Computed values

Zn$_{2}$CaO$_{3}$ [Imm2] by r²SCAN -> net magnetic moment 0.0 μB/atom
SnMnSr$_{2}$O$_{6}$ [Fm$\bar{3}$m] by derived from the RPA on the spins' coupling (on r2SCAN+U's orbitals) -> lead of the best antiparallel order over parallel spins by the RPA 13 meV per magnetic atom
Ag6NiF12 [R-3], (10-11) surface by r²SCAN -> work function 6.3 eV
Nb$_{3}$N$_{2}$ [R$\bar{3}$c], (11$\bar{2}$0) surface by r²SCAN -> work function 3.4 eV
Ga$_{4}$Ir$_{2}$Mn [R$\bar{3}$m] by r²SCAN -> density 11.24 g/cm³, energy above competing phases -41 meV/atom, cohesive energy 4.60 eV/atom, states at Fermi level 0.25 per eV per atom
stannite-type HgCu$_{2}$GeTe$_{4}$ by HSE06 -> calculated least direct gap 0.42 eV, calculated band gap with spin-orbit coupling 0.13 eV
Mg2SnS4 [Pnma], (121) surface by r²SCAN -> surface energy 0.5 J/m2
ammonia (NH$_{3}$) [P2$_{1}$3] by diffusion Monte Carlo on cohesion (with LDA's fixed nodes, against r2SCAN+rVV10) -> correction by diffusion Monte Carlo to the cohesive energy 0.02 eV per atom